Relaxed structures from a DFT study of interstitial Ti at the perfect screw dislocation in Ge (Fd-3m)

They can include metastable forms and reference structures, such as a clean host or a free molecule. Learned potentials proposed many of the starting structures, and made any amorphous part.

The defect in the dipole's cell (Ge576Ti, charge -1, net moment 1 μB), relaxed in r2SCAN:
577
Lattice="21.2816 -19.7002 2.0054 20.7081 19.7002 -2.014 0 0 16.0607" pbc="T T T"
Ge 30.173 10.236 -1.016
Ge 27.844 9.448 -0.797
Ge 13.881 9.35 -0.694
Ge 25.521 6.187 -0.582
Ge 13.871 6.895 -0.642
Ge 16.196 10.201 -0.562
Ge 23.174 10.294 -0.574
Ge 25.49 13.592 -0.611
Ge 18.55 6.141 -0.488
Ge 20.864 6.988 -0.486
Ge 20.857 9.447 -0.52
Ge 16.197 12.66 -0.517
Ge 23.168 12.753 -0.512
Ge 18.51 13.508 -0.45
Ge 18.577 3.683 -0.351
Ge 18.502 15.966 -0.29
Ge 20.8 16.826 -0.287
Ge 40.832 0.41 0.013
Ge 20.727 19.282 -0.04
Ge 5.839 0.476 0.088
Ge 30.064 0.532 0.298
Ge 25.747 -3.66 0.382
Ge 14.102 -2.941 0.366
Ge 5.715 2.926 0.376
Ge 36.077 3.625 0.402
Ge 28.07 -2.824 0.542
Ge 33.765 2.757 0.524
Ge 8.047 3.677 0.632
Ge 11.823 -6.303 0.742
Ge 11.827 -3.882 0.662
Ge 8.047 6.157 0.738
Ge 30.469 -6.973 0.898
Ge 31.351 6.961 0.863
Ge 31.358 9.423 0.943
Ge 30.467 -9.437 0.969
Ge 10.358 9.431 1.035
Ge 9.471 -7 1.077
Ge 10.36 6.961 1.105
Ge 28.985 3.841 1.239
Ge 28.997 6.263 1.187
Ge 32.802 -6.217 1.258
Ge 12.701 10.186 1.267
Ge 26.679 10.285 1.26
Ge 26.677 12.753 1.336
Ge 32.803 -3.758 1.379
Ge 7.066 -2.774 1.441
Ge 12.751 2.798 1.408
Ge 15.053 6.103 1.412
Ge 24.349 7.025 1.428
Ge 24.348 9.48 1.41
Ge 22.036 6.174 1.526
Ge 17.373 6.941 1.499
Ge 17.368 9.4 1.459
Ge 19.684 10.245 1.493
Ge 19.676 12.703 1.547
Ge 15.018 13.477 1.48
Ge 21.989 13.549 1.527
Ge 4.754 -3.64 1.567
Ge 35.122 -2.95 1.636
Ge 26.698 2.925 1.552
Ge 15.069 3.643 1.554
Ge 10.75 -0.569 1.671
Ge 19.748 2.861 1.689
Ge 22.054 3.715 1.653
Ge 21.965 16.006 1.683
Ge 35.053 -0.495 1.915
Ge 26.621 0.462 1.872
Ge 17.515 -0.453 2.027
Ge 24.36 -0.39 1.972
Ge 2.299 0.443 1.997
Ge 12.966 0.369 1.962
Ge 19.807 0.407 1.967
Ge 37.352 0.372 2.009
Ge 6.975 -0.338 2.118
Ge 20.048 -16.835 2.277
Ge 22.352 -15.979 2.3
Ge 22.218 -3.695 2.28
Ge 17.575 -2.911 2.259
Ge 24.52 -2.838 2.309
Ge 22.324 -13.521 2.434
Ge 19.952 -7 2.433
Ge 22.264 -6.152 2.441
Ge 15.273 -3.758 2.372
Ge 37.268 2.823 2.356
Ge 4.547 3.748 2.391
Ge 17.659 -12.764 2.476
Ge 24.638 -12.679 2.512
Ge 17.648 -10.303 2.526
Ge 24.635 -10.218 2.544
Ge 19.965 -9.459 2.481
Ge 15.295 -6.215 2.519
Ge 15.34 -13.608 2.567
Ge 26.955 -6.915 2.62
Ge 10.622 -2.895 2.611
Ge 32.553 3.644 2.645
Ge 12.983 -9.502 2.731
Ge 26.952 -9.373 2.688
Ge 12.985 -7.051 2.737
Ge 29.288 -3.645 2.694
Ge 29.291 -6.117 2.835
Ge 9.201 3.011 2.765
Ge 32.546 6.112 2.794
Ge 30.089 0.589 2.905
Ge 9.104 0.6 3.049
Ge 30.176 10.265 3.007
Ge 8.301 -6.134 3.157
Ge 30.198 3.002 3.162
Ge 11.55 6.118 3.181
Ge 27.834 7.041 3.244
Ge 33.987 -7.064 3.279
Ge 8.316 -3.659 3.282
Ge 11.552 3.646 3.318
Ge 13.869 9.399 3.326
Ge 27.841 9.491 3.25
Ge 31.618 -2.964 3.367
Ge 25.51 6.228 3.429
Ge 13.875 6.933 3.378
Ge 23.177 10.279 3.442
Ge 25.492 13.57 3.394
Ge 25.512 3.781 3.531
Ge 18.547 6.131 3.528
Ge 20.863 6.978 3.529
Ge 20.859 9.437 3.495
Ge 16.195 10.214 3.451
Ge 16.188 12.673 3.496
Ge 23.171 12.738 3.502
Ge 36.277 -3.766 3.645
Ge 3.557 -2.837 3.642
Ge 16.26 2.817 3.618
Ge 18.502 13.518 3.564
Ge 38.589 -2.914 3.73
Ge 23.217 2.908 3.68
Ge 18.571 3.672 3.664
Ge 18.478 15.978 3.713
Ge 20.783 16.83 3.723
Ge 27.945 -0.317 3.824
Ge 38.555 -0.455 3.968
Ge 3.384 -0.391 3.994
Ge 20.973 -0.414 3.995
Ge 16.297 0.371 3.987
Ge 33.998 0.364 4.01
Ge 40.851 0.404 4.01
Ge 23.248 0.454 3.951
Ge 20.702 19.284 4.008
Ge 13.981 -0.49 4.098
Ge 5.64 0.463 4.071
Ge 21.03 -2.87 4.242
Ge 31.792 -0.634 4.164
Ge 23.526 -16.803 4.281
Ge 18.87 -16.024 4.321
Ge 18.736 -3.731 4.282
Ge 18.784 -6.188 4.433
Ge 25.717 -3.628 4.38
Ge 14.108 -2.938 4.383
Ge 5.715 2.928 4.394
Ge 36.076 3.643 4.425
Ge 18.838 -13.564 4.462
Ge 25.81 -13.494 4.524
Ge 21.153 -12.716 4.452
Ge 21.142 -10.255 4.492
Ge 16.479 -9.489 4.549
Ge 23.461 -9.409 4.535
Ge 16.472 -7.03 4.514
Ge 23.45 -6.947 4.478
Ge 28.019 -2.738 4.516
Ge 14.168 -12.788 4.622
Ge 25.768 -6.094 4.575
Ge 11.777 -3.689 4.64
Ge 33.759 2.796 4.551
Ge 28.13 -12.677 4.701
Ge 14.164 -10.333 4.689
Ge 28.129 -10.218 4.716
Ge 11.78 -6.168 4.745
Ge 7.994 3.867 4.688
Ge 8.004 6.288 4.768
Ge 30.448 -6.955 4.935
Ge 31.359 6.958 4.869
Ge 30.454 -9.424 4.989
Ge 10.368 9.441 5.043
Ge 31.358 9.421 4.953
Ge 9.467 -6.97 5.105
Ge 10.359 6.978 5.109
Ge 29.015 3.74 5.242
Ge 29.029 6.196 5.199
Ge 32.813 -6.302 5.272
Ge 12.697 10.223 5.307
Ge 26.665 10.305 5.295
Ge 32.816 -3.878 5.362
Ge 7.08 -2.817 5.423
Ge 15.052 6.091 5.421
Ge 24.346 9.474 5.436
Ge 26.663 12.762 5.368
Ge 12.762 2.762 5.455
Ge 26.68 2.999 5.534
Ge 22.033 6.175 5.546
Ge 17.372 6.938 5.514
Ge 24.347 7.017 5.459
Ge 17.368 9.4 5.47
Ge 19.687 10.244 5.505
Ge 15.022 13.491 5.499
Ge 21.996 13.551 5.537
Ge 4.766 -3.667 5.57
Ge 15.079 3.623 5.572
Ge 19.68 12.705 5.555
Ge 35.107 -2.943 5.661
Ge 9.072 0.554 5.691
Ge 19.747 2.861 5.705
Ge 22.052 3.718 5.674
Ge 21.968 16.012 5.686
Ge 26.749 0.573 5.766
Ge 17.528 -0.456 5.995
Ge 35.175 -0.482 5.955
Ge 6.859 -0.387 5.983
Ge 24.463 -0.354 5.959
Ge 19.809 0.407 5.959
Ge 37.437 0.372 6.026
Ge 12.848 0.325 6.128
Ge 2.294 0.44 6.067
Ge 20.051 -16.841 6.29
Ge 22.356 -15.989 6.312
Ge 22.192 -3.679 6.281
Ge 17.578 -2.91 6.274
Ge 24.481 -2.811 6.291
Ge 22.331 -13.527 6.448
Ge 15.276 -3.76 6.397
Ge 37.277 2.818 6.365
Ge 4.544 3.749 6.403
Ge 17.66 -12.754 6.494
Ge 24.645 -12.679 6.528
Ge 17.652 -10.294 6.543
Ge 19.969 -9.45 6.5
Ge 19.957 -6.99 6.454
Ge 15.299 -6.217 6.526
Ge 22.271 -6.138 6.459
Ge 15.343 -13.595 6.593
Ge 24.637 -10.218 6.559
Ge 26.955 -6.924 6.626
Ge 29.216 -3.576 6.635
Ge 9.203 2.879 6.632
Ge 12.98 -9.495 6.715
Ge 26.963 -9.395 6.698
Ge 12.979 -7.036 6.701
Ge 31.704 -0.552 6.725
Ge 32.538 3.652 6.678
Ge 10.627 -3.022 6.776
Ge 32.533 6.121 6.815
Ge 29.264 -6.063 6.866
Ge 30.175 10.243 7.024
Ge 10.722 -0.612 7.064
Ge 8.281 -6.131 7.187
Ge 30.187 3.001 7.245
Ge 11.531 6.115 7.186
Ge 27.841 7.01 7.246
Ge 33.977 -7.016 7.346
Ge 8.28 -3.661 7.334
Ge 31.629 -2.983 7.299
Ge 11.512 3.64 7.301
Ge 13.876 9.367 7.325
Ge 27.843 9.464 7.255
Ge 13.87 6.908 7.38
Ge 25.492 13.586 7.425
Ge 18.555 6.14 7.545
Ge 25.518 6.201 7.456
Ge 20.869 6.985 7.55
Ge 20.86 9.445 7.513
Ge 16.194 10.211 7.462
Ge 23.178 10.287 7.463
Ge 16.194 12.673 7.506
Ge 23.171 12.748 7.521
Ge 3.573 -2.841 7.642
Ge 16.279 2.825 7.643
Ge 25.529 3.748 7.582
Ge 18.509 13.513 7.574
Ge 36.288 -3.753 7.659
Ge 38.591 -2.904 7.748
Ge 23.222 2.9 7.696
Ge 18.584 3.682 7.684
Ge 18.488 15.972 7.719
Ge 20.791 16.827 7.73
Ge 27.726 -0.265 7.841
Ge 33.795 0.307 7.877
Ge 23.272 0.445 7.946
Ge 38.52 -0.451 8.03
Ge 3.527 -0.391 8.015
Ge 20.972 -0.414 8
Ge 16.443 0.379 7.993
Ge 40.806 0.408 8.048
Ge 30.041 0.694 7.975
Ge 20.719 19.283 7.985
Ge 14.186 -0.475 8.078
Ge 5.843 0.476 8.119
Ge 23.519 -16.8 8.307
Ge 18.872 -16.021 8.331
Ge 18.747 -3.723 8.305
Ge 21.049 -2.869 8.275
Ge 25.584 -3.654 8.363
Ge 14.111 -2.939 8.401
Ge 27.786 -2.671 8.424
Ge 5.717 2.926 8.406
Ge 36.059 3.613 8.426
Ge 18.841 -13.563 8.474
Ge 25.815 -13.491 8.547
Ge 21.155 -12.715 8.463
Ge 21.145 -10.256 8.506
Ge 23.462 -9.408 8.55
Ge 16.465 -7.029 8.532
Ge 23.451 -6.947 8.497
Ge 18.778 -6.183 8.45
Ge 33.741 2.742 8.547
Ge 14.154 -12.77 8.639
Ge 16.474 -9.487 8.567
Ge 25.776 -6.11 8.593
Ge 14.149 -10.304 8.702
Ge 11.834 -3.879 8.697
Ge 8.049 3.68 8.661
Ge 28.127 -12.649 8.766
Ge 28.136 -10.192 8.759
Ge 11.826 -6.299 8.775
Ge 8.05 6.161 8.765
Ge 30.463 -6.938 8.938
Ti 30.02 -1.669 8.919
Ge 31.354 6.949 8.903
Ge 30.472 -9.411 8.994
Ge 31.358 9.414 8.978
Ge 9.474 -6.995 9.113
Ge 10.364 6.964 9.128
Ge 10.366 9.433 9.053
Ge 29.008 6.228 9.237
Ge 32.775 -6.116 9.292
Ge 28.998 3.793 9.303
Ge 12.703 10.21 9.282
Ge 26.68 10.281 9.312
Ge 12.751 2.801 9.437
Ge 15.053 6.105 9.434
Ge 26.677 12.751 9.379
Ge 32.824 -3.624 9.499
Ge 7.067 -2.775 9.471
Ge 17.372 6.945 9.526
Ge 24.356 7.013 9.48
Ge 17.366 9.404 9.484
Ge 24.35 9.472 9.452
Ge 19.683 10.247 9.521
Ge 15.025 13.495 9.504
Ge 4.754 -3.644 9.598
Ge 26.697 2.918 9.589
Ge 15.07 3.644 9.58
Ge 22.04 6.171 9.564
Ge 19.674 12.705 9.573
Ge 21.987 13.549 9.555
Ge 35.155 -2.92 9.69
Ge 10.752 -0.568 9.704
Ge 19.757 2.859 9.726
Ge 22.063 3.711 9.696
Ge 21.957 16.007 9.705
Ge 34.941 -0.479 9.946
Ge 26.675 0.461 9.928
Ge 24.399 -0.376 10.005
Ge 2.293 0.443 10.023
Ge 12.967 0.371 9.992
Ge 19.832 0.405 10.004
Ge 37.274 0.378 10.037
Ge 17.533 -0.453 10.062
Ge 6.977 -0.339 10.148
Ge 20.041 -16.835 10.309
Ge 22.348 -15.978 10.33
Ge 22.219 -3.69 10.324
Ge 17.587 -2.911 10.301
Ge 15.281 -3.758 10.41
Ge 24.52 -2.825 10.375
Ge 37.248 2.826 10.389
Ge 4.546 3.748 10.419
Ge 22.327 -13.517 10.464
Ge 17.651 -12.77 10.506
Ge 24.642 -12.669 10.541
Ge 19.963 -9.46 10.513
Ge 19.953 -7 10.465
Ge 22.265 -6.149 10.478
Ge 15.33 -13.618 10.595
Ge 17.645 -10.308 10.556
Ge 24.648 -10.204 10.574
Ge 15.297 -6.216 10.551
Ge 10.622 -2.895 10.643
Ge 26.967 -9.345 10.715
Ge 26.994 -6.877 10.662
Ge 32.515 3.558 10.675
Ge 12.983 -9.507 10.764
Ge 12.986 -7.054 10.77
Ge 29.563 -3.623 10.762
Ge 9.201 3.012 10.794
Ge 32.528 6.044 10.824
Ge 29.348 -6.077 10.902
Ge 30.095 0.22 10.986
Ge 30.176 10.251 11.042
Ge 9.104 0.601 11.079
Ge 30.193 2.716 11.14
Ge 8.3 -6.135 11.193
Ge 11.55 6.12 11.207
Ge 33.988 -7.032 11.291
Ge 8.315 -3.659 11.315
Ge 11.551 3.648 11.347
Ge 27.851 6.992 11.299
Ge 13.872 9.396 11.339
Ge 27.848 9.458 11.294
Ge 13.876 6.933 11.398
Ge 25.486 13.575 11.427
Ge 25.522 6.192 11.48
Ge 20.854 9.438 11.525
Ge 16.195 10.217 11.477
Ge 23.172 10.28 11.476
Ge 16.19 12.675 11.52
Ge 23.166 12.74 11.533
Ge 16.259 2.819 11.647
Ge 25.537 3.734 11.601
Ge 18.544 6.132 11.557
Ge 20.861 6.979 11.561
Ge 18.504 13.52 11.591
Ge 36.321 -3.748 11.683
Ge 31.751 -2.941 11.657
Ge 3.551 -2.837 11.667
Ge 23.229 2.893 11.726
Ge 18.571 3.672 11.694
Ge 18.493 15.98 11.745
Ge 38.619 -2.904 11.759
Ge 20.792 16.832 11.754
Ge 3.382 -0.391 12.019
Ge 21 -0.42 12.037
Ge 27.929 -0.388 11.951
Ge 38.531 -0.446 11.982
Ge 16.3 0.372 12.014
Ge 23.284 0.438 12.002
Ge 40.835 0.408 12.029
Ge 20.702 19.286 12.024
Ge 13.982 -0.49 12.127
Ge 33.924 0.342 12.111
Ge 5.638 0.463 12.098
Ge 23.524 -16.803 12.309
Ge 18.751 -3.734 12.327
Ge 21.054 -2.876 12.3
Ge 18.856 -16.027 12.35
Ge 25.78 -3.655 12.417
Ge 14.105 -2.939 12.414
Ge 5.713 2.927 12.422
Ge 18.832 -13.568 12.491
Ge 21.148 -12.72 12.481
Ge 21.14 -10.261 12.522
Ge 16.468 -7.04 12.545
Ge 23.45 -6.959 12.509
Ge 18.783 -6.194 12.466
Ge 28.112 -2.826 12.528
Ge 36.059 3.639 12.462
Ge 25.812 -13.494 12.551
Ge 16.47 -9.502 12.58
Ge 23.459 -9.417 12.564
Ge 25.766 -6.112 12.611
Ge 31.738 -0.606 12.57
Ge 33.745 2.779 12.603
Ge 14.147 -12.82 12.653
Ge 28.132 -12.674 12.727
Ge 14.154 -10.357 12.719
Ge 28.14 -10.214 12.742
Ge 11.775 -3.694 12.671
Ge 7.991 3.865 12.716
Ge 11.779 -6.174 12.776
Ge 8.003 6.285 12.796
Ge 31.352 6.913 12.896
Ge 30.474 -9.445 13.02
Ge 30.491 -6.989 12.959
Ge 31.353 9.387 12.982
Ge 9.466 -6.979 13.138
Ge 10.359 6.966 13.143
Ge 10.375 9.423 13.079
Ge 29.05 6.063 13.229
Ge 32.855 -6.319 13.317
Ge 29.065 3.556 13.273
Ge 12.713 10.18 13.339
Ge 26.662 10.303 13.319
Ge 15.048 6.093 13.448
Ge 26.66 12.761 13.395
Ge 32.984 -3.916 13.507
Ge 7.073 -2.816 13.452
Ge 12.758 2.763 13.483
Ge 17.368 6.939 13.542
Ge 24.347 7.011 13.49
Ge 17.364 9.4 13.499
Ge 24.343 9.47 13.465
Ge 19.682 10.246 13.534
Ge 15.034 13.476 13.535
Ge 4.758 -3.663 13.6
Ge 26.711 2.886 13.604
Ge 15.075 3.625 13.599
Ge 22.031 6.173 13.576
Ge 19.677 12.707 13.586
Ge 21.992 13.556 13.567
Ge 35.209 -2.938 13.731
Ge 9.068 0.554 13.72
Ge 19.745 2.86 13.736
Ge 22.051 3.714 13.706
Ge 21.968 16.015 13.721
Ge 26.769 0.437 13.929
Ge 17.527 -0.458 14.023
Ge 35.202 -0.471 14.002
Ge 6.855 -0.386 14.012
Ge 24.465 -0.397 14.037
Ge 19.809 0.403 13.986
Ge 2.293 0.441 14.089
Ge 37.456 0.379 14.064
Ge 12.844 0.327 14.155
Ge 20.046 -16.839 14.317
Ge 22.353 -15.99 14.339
Ge 22.25 -3.691 14.331
Ge 17.573 -2.913 14.306
Ge 15.271 -3.766 14.427
Ge 24.568 -2.845 14.362
Ge 37.281 2.823 14.395
Ge 4.543 3.745 14.432
Ge 22.329 -13.53 14.476
Ge 17.655 -12.758 14.524
Ge 19.966 -9.455 14.529
Ge 19.956 -6.996 14.484
Ge 22.272 -6.15 14.491
Ge 15.338 -13.603 14.625
Ge 24.644 -12.686 14.556
Ge 17.649 -10.299 14.573
Ge 24.637 -10.227 14.588
Ge 15.294 -6.225 14.556
Ge 12.972 -9.514 14.745
Ge 26.963 -9.41 14.725
Ge 12.974 -7.05 14.731
Ge 26.96 -6.945 14.659
Ge 29.289 -3.664 14.7
Ge 9.2 2.879 14.662
Ge 32.507 3.614 14.73
Ge 10.62 -3.023 14.803
Ge 29.288 -6.13 14.877
Ge 32.524 6.091 14.851
Ge 10.718 -0.614 15.09
Ge 31.788 -0.648 15.123
Ge 8.278 -6.132 15.215
Ge 11.529 6.11 15.222
Ge 27.846 6.987 15.238
Ge 31.65 -3.061 15.344
Ge 11.51 3.637 15.335
Ge 34.006 -7.076 15.37
Ge 8.274 -3.661 15.361
Ge 30.189 2.837 15.358
Ge 25.534 3.73 15.599
Ge 36.345 -3.768 15.714
Ge 3.572 -2.837 15.675
Ge 16.273 2.827 15.671
Ge 23.222 2.891 15.725
Ge 38.631 -2.91 15.798
Ge 3.522 -0.388 16.042
Ge 20.951 -0.422 16.034
Ge 27.844 -0.4 16.035
Ge 33.899 0.316 15.985
Ge 16.434 0.38 16.017
Ge 23.243 0.434 15.978
Ge 14.179 -0.476 16.104
Ge 38.559 -0.455 16.052
Ge 23.518 -16.801 16.334
Ge 18.747 -3.729 16.33
Ge 21.053 -2.877 16.295
Ge 18.875 -16.018 16.362
Ge 18.842 -13.561 16.503
Ge 21.156 -12.717 16.492
Ge 21.144 -10.259 16.535
Ge 23.452 -6.957 16.524
Ge 18.775 -6.188 16.479
Ge 25.812 -13.496 16.577
Ge 16.469 -9.494 16.596
Ge 23.461 -9.416 16.578
Ge 16.461 -7.034 16.561
Ge 25.772 -6.12 16.618
Ge 14.146 -12.785 16.672
Ge 14.143 -10.316 16.733
Ge 28.124 -12.66 16.796
Ge 28.129 -10.207 16.79
